{"formula": "GaPd2Ba", "sg": "No. 166", "case": "(11-20)-oriented surface, 6.6 Å thin film", "xc": "HSEsol+SOC", "work function Φ [eV]": 3.18}
{"formula": "CaSn2S3", "sg": "I4/mmm", "case": "(110) surface, 5.7 Å film", "xc": "optPBE-vdW", "E_vac − E_VBM [eV]": 4.47}
{"formula": "Ir7SbSi10", "sg": "No. 1", "case": "two widely spaced dopants", "xc": "DFT (r2SCAN)", "remark": "doubtful: the reference from which the result counts may be unsound", "pairwise interaction energy ΔE_int (positive = repulsive) [eV]": -0.770}
{"formula": "Zn6S2SeTe3", "sg": "No. 8", "xc": "DFT-PBEsol", "E_form [eV/atom]": -0.54}
{"formula": "FeLaSrBaO6", "sg": "No. 216", "xc": "HLE16", "remark": "not the ground state; doubtful", "average electron effective mass [m0]": 0.40}
{"formula": "Cu8BaP4", "sg": "No. 2", "case": "point defect Zn_Cu (11-fold site), substituted fraction x = 1/16", "xc": "DFT (r2SCAN)", "cell length a [Å]": 3.856, "b lattice parameter [Å]": 7.428, "lattice parameter c [Å]": 7.460, "mean distance between the dopant and its 11 nearest neighbours [Å]": 2.612, "lattice volume change on a per-atom basis [%]": 0.964}
{"formula": "Sr6GeO8", "sg": "No. 225", "xc": "MACE-MPA-0 (machine-learned potential)", "K0 [GPa]": 87}
{"formula": "ordered Mg0.5Hg0.5S", "sg": "No. 8", "xc": "MS2", "remark": "doubtful: it includes the strain energy of another functional's geometry", "E_form [eV/atom]": -0.84}